formula; symmetry; system; theory; remark; γ_surf [J/m^2]; expt.
AlZr; P-6m2; (11-20) surface, 6.1 Å film; PBE; -; 1.3; -
PdFe; R3̄m, #166; (112̄0)-oriented surface, 5.3 Å slab; PBE; doubtful: it includes the strain energy of another functional's geometry; 1.8; -
AgPS₃; C2/m, #12; (110)-oriented surface, 11.3 Å slab; PBE; -; 0.0; -
WTaO₄; Cmmm, #65; (010)-oriented surface, 3.5 Å slab; PBEsol; -; 1.5; -
CuLaOS; P4/nmm, #129; (100)-oriented surface, 4.0 Å slab; RPBE; doubtful: it includes the strain energy of another functional's geometry; 0.5; -
dhcp Co; P6₃/mmc, #194; (0001)-oriented surface, 6.0 Å slab; PBE; doubtful: it includes the strain energy of another functional's geometry; 2.1; Co (Fm-3m): mean surface energy = 1.95 J/m² (solid-vapour, near melting point)
Ga₄InAs₅; I4̄, #82; (100)-oriented surface, 13.7 Å slab; LDA; doubtful: it includes the strain energy of another functional's geometry; 1.1; -
CuCoSi₄; R3̄m, #166; (112̄0)-oriented surface, 3.8 Å slab; PBE; doubtful: it includes the strain energy of another functional's geometry; 1.2; -
Al₂O₃; R3m, #160; (112̄0)-oriented surface, 9.1 Å slab; PBE; doubtful: it includes the strain energy of another functional's geometry; 1.5; Al2O3 (phase not stated): mean surface energy = 0.905 J/m² (face)
hcp Cu; -; (0001)-oriented surface, 16.5 Å slab; SevenNet-0 (machine-learned potential); -; 1.3; Cu (Fm-3m): mean surface energy = 1.67 J/m²
BN; F-43m; (110) surface, 7.7 Å film; PBEsol; -; 3.2; -
TaNbSi₂; Amm2, #38; (010)-oriented surface, 8.2 Å slab; PET-MAD-S 1.6 (machine-learned potential); -; 2.3; -
Mo; Im3̄m, #229; (001)-oriented surface, 6.3 Å slab; RPBE; doubtful: it includes the strain energy of another functional's geometry; 3.1; Mo (Im-3m): mean surface energy = 1.96 J/m² (at melting point)
FePtSi2; P21; (001) surface, 14.0 Å film; PBE; doubtful: it includes the strain energy of another functional's geometry; 1.6; -
InBP₂; P3m1, #156; (112̄0)-oriented surface, 3.7 Å slab; PBE; -; 0.0; -
CdPbSSe; R3m, #160; (112̄0)-oriented surface, 10.6 Å slab; rev-vdW-DF2; doubtful: it includes the strain energy of another functional's geometry; 0.4; -
α-MgH₂; -; (001)-oriented surface, 4.5 Å slab; r²SCAN+D4; doubtful: it includes the strain energy of another functional's geometry; 0.9; -
Hf₂S; P6₃/mmc, #194; (101̄0)-oriented surface, 5.8 Å slab; PBEsol; -; 2.2; -
YBiO₃; P3m1, #156; (112̄0)-oriented surface, 3.8 Å slab; PET-MAD-S 1.6 (machine-learned potential); -; 0.6; -
ZrNbN2; P-6m2; (11-20) surface, 6.1 Å film; MACE-MPA-0 (machine-learned potential); -; 2.1; -
trigonal Te; P3₁21, #152; (0001)-oriented surface, 8.0 Å slab; PBEsol; doubtful: it includes the strain energy of another functional's geometry; 0.6; -
MoCrSi2; P21; (001) surface, 4.7 Å film; LDA; doubtful: it includes the strain energy of another functional's geometry; 2.5; -
Al₆In; C2/m, #12; (100)-oriented surface, 4.7 Å slab; PET-OMAD-S (machine-learned potential); -; 0.9; -
Ni₂CoSi₆; I4/mmm, #139; (100)-oriented surface, 7.6 Å slab; r2SCAN; doubtful: it includes the strain energy of another functional's geometry; 1.6; -